Formula, Case, Theory, Remark, "log10 θeq of the intact molecule at 250 °C, neglecting reactions"
m-HfO₂(-111) with surface hydroxyls present as bridging OH (2.3 nm⁻²) and terminal OH (2.3 nm⁻²), "tetrakis(dimethylamido)hafnium adsorbed on a full inhibitor layer of aniline (bound by aniline + OH* → C6H6N* + H2O; 4.6 per nm²), 1.31 nm² cell, gas at 10 Pa", transition-state theory on optB88-vdW//r²SCAN+rVV10, not checked against measurements; with estimated vibrations, -7.9